Simulation summary

## RbCuBrCl2 (I4/mcm)
r²SCAN+rVV10 results
density: 3.95 g/cm³
energy above competing phases: 5 meV/atom
cohesive energy: 3.13 eV/atom
states at Fermi level: 0.15 per eV per atom

## tetragonal Ag2MnO4Cl (P4/nmm)
r²SCAN+rVV10 results
density: 5.06 g/cm³
energy above competing phases: 83 meV/atom
cohesive energy: 3.73 eV/atom

## hexagonal SmZnGe (P6_3/mmc)
GGA-PBE results
density: 7.47 g/cm³
energy above competing phases: -67 meV/atom
states at Fermi level: 0.25 per eV per atom

## Li5Sn2 (R-3m)
GGA-PBE results
density: 3.56 g/cm³
energy above competing phases: 2 meV/atom
cohesive energy: 2.46 eV/atom
states at Fermi level: 0.17 per eV per atom
experiment: density = 3.54 g/cm³ (rhombohedral, from lattice constants)

## tetragonal Li3Mg2Ru10Si5 (I4/mmm)
r²SCAN results
density: 8.14 g/cm³
cohesive energy: 5.06 eV/atom
states at Fermi level: 0.86 per eV per atom

## hexagonal Th2NiP2 (P6_3/mmc)
r²SCAN results
density: 9.30 g/cm³
cohesive energy: 6.15 eV/atom
states at Fermi level: 0.26 per eV per atom

## tetragonal AgZn2AlTe4 (I-42m)
r²SCAN results
density: 5.43 g/cm³
energy above competing phases: 5 meV/atom
cohesive energy: 2.81 eV/atom

## orthorhombic CsZnMoF6 (Imma)
GGA-PBE results
density: 4.28 g/cm³
energy above competing phases: 37 meV/atom
cohesive energy: 4.10 eV/atom

## cubic Cs2TlInF6 (Fm-3m)
r²SCAN+rVV10 results
density: 5.63 g/cm³
energy above competing phases: -2 meV/atom
cohesive energy: 3.99 eV/atom

## orthorhombic SrMnP2 (Cccm)
r²SCAN results
density: 3.94 g/cm³
cohesive energy: 3.75 eV/atom
states at Fermi level: 0.114 per eV per atom

## monoclinic Co2O(AsO4) (C2/c)
r²SCAN+U results
density: 4.87 g/cm³

## monoclinic Bi2TcO5 (C2/m)
r²SCAN results
density: 8.39 g/cm³
cohesive energy: 4.55 eV/atom